* InPd2Mn (Fm-3m), (001) in-plane biaxial strain of +3%, no out-of-plane cell relaxation: DFT-PBEsol average DOS within approximately ±0.2 eV of the Fermi level 0.498 states/eV per atom, average Fermi velocity 6.884 10⁵ m/s, spin polarisation of the electronic states near the Fermi level -22.42 %, maximum local spin moment 3.954 μ_B, MAE (positive for easy axis) 0.012 meV/atom, magnetocrystalline anisotropy energy per unit volume (positive values favor an easy axis) 0.118 MJ/m³ [observed: unstrained InPd2Mn (cubic, Fm-3m): ordered moment = 4.3 μB (for Mn, 4.2 K)]